DFT results

| Formula | Symmetry | Case | Functional | Remark | Result |
|---|---|---|---|---|---|
| InAs (F-43m) at a substitutional Sn doping level of 5.6×10²⁰ cm⁻³ (As-site dopant fraction x = 3.12%) | - | ordered neutral dopants, r2SCAN+rVV10 lattice parameters of the pristine host, spin-orbit coupling neglected | HSE06 on r2SCAN geometries | this method missed its lab check; the mass is rough, as the band is strongly mixed | m*_h,opt 0.445 m_0; unscreened plasma energy ħω_p 1.31 eV |
| Ta-doped HfS2 (P3̅m1), 2.08% Ta_Hf, 3.1×10²⁰ cm⁻³ | - | layered bulk, neutral dopants in a periodic supercell, undoped r2SCAN+rVV10 lattice parameters, without SOC | LAK on r2SCAN+rVV10 geometries | not checked against measurements; its carriers are neither clearly free nor bound | ΔE_V on doping (host-core aligned) -0.007 eV; Bloch spectral weight of the VB edge 100 %; tantalum character of the valence band edge 0.0 %; minority-spin VBM minus majority-spin VBM 0.001 eV |
| a-LaAlO3 | - | one Kr atom, at one cell's bottleneck, in a ring of 5 Al and 5 O atoms, centred 1.62 Å from the nearest atom of the undisturbed glass, closest contact Kr to O 2.56 Å | rev-vdW-DF2 on r2SCAN+rVV10 geometries | not checked against measurements; a learned potential made the glass; bonds of the glass change; a lower path may be missing; the energy may include a settling of the glass | migration barrier from the lowest-energy site to the highest saddle point on the most favorable path through the glass 3.33 eV |
| 1T-HfS2 | P-3m1 | Ni on Hf's site | DD-RSH-CAM | this method missed its lab check | most positive thermodynamically stable charge state 0.00 e; lowest stable charge state -2 e |